Computed values

Q: What does ωB97X-D3(BJ) give for the bimolecular oxidative-addition reaction between NiCl2(g) and SiHCl3(g) producing NiH(SiCl3)Cl2(g) (remark: a species has a lower, rearranged form; a species has a lower isomer; a species is a high-lying quintet, not what would really form)?
A: The Hirshfeld charge on Ni in the product is 0.25 e.